| formula | symmetry | system | theory | result |
|---|---|---|---|---|
| CaAuAl | Pnma | - | DFT (r2SCAN) | D(E) averaged from about 0.4 eV below to about 0.4 eV above EF 0.407 states/eV per atom |
| NpNi2 | R-3m | ε_[0001] = +1.5%, uniaxial | hybrid DFT (HSE06) | D(E) averaged from about 0.4 eV below to about 0.4 eV above EF 0.393 states/eV per atom |
| Co6Mg3Al2Si | Immm | at 3 GPa | DFT (PBEsol) | D(E) averaged from about 0.4 eV below to about 0.4 eV above EF 0.639 states/eV per atom |
| Ba3Al2Se6 | I4/mmm | - | DFT (PBEsol) | D(E) averaged from about 0.4 eV below to about 0.4 eV above EF 0.134 states/eV per atom |
| Nb2ZrTaW4Si4 | Amm2 | - | DFT (PBEsol) | D(E) averaged from about 0.4 eV below to about 0.4 eV above EF 0.699 states/eV per atom; G_VRH 114.4 GPa; Young's modulus (Voigt–Reuss–Hill average) 295.3 GPa; Voigt-Reuss-Hill Poisson ratio ν_VRH 0.290; vL (polycrystal) 5.729 km/s; transverse acoustic velocity vT in polycrystalline form 3.114 km/s |
| ZrNbSe3Te | Pm | +1.5% (001) biaxial strain | MS-PBEl | D(E) averaged from about 0.4 eV below to about 0.4 eV above EF 0.521 states/eV per atom |
| Ni2InSn3 | P-4m2 | - | hybrid DFT (HSE06) | D(E) averaged from about 0.4 eV below to about 0.4 eV above EF 0.270 states/eV per atom |
| Y2Cu3Al | R-3m | - | optPBE-vdW | D(E) averaged from about 0.4 eV below to about 0.4 eV above EF 0.658 states/eV per atom |
| LiFeI4 | P2/m | NSP calculation | rev-vdW-DF2 | D(E) averaged from about 0.4 eV below to about 0.4 eV above EF 1.218 states/eV per atom; ΔE relative to the FM-initialized calculation 281.2 meV per Fe atom |
| Nb3VAu2 | C2/m | - | hybrid DFT (HSE06) | D(E) averaged from about 0.4 eV below to about 0.4 eV above EF 0.519 states/eV per atom |
| Ga3PAs2 | C2/m | ordering with C2/m symmetry, 56% of pairs unlike | BEEF-vdW | D(E) averaged from about 0.4 eV below to about 0.4 eV above EF 0.500 states/eV per atom |
| HfZr2PdNi3Sb4 | Pm | +0.8% (001) biaxial strain | DFT (r2SCAN) | D(E) averaged from about 0.4 eV below to about 0.4 eV above EF 0.445 states/eV per atom; strain energy per atom 1.168 meV/atom; ⟨σ∥⟩ (tension positive) 1.232 GPa |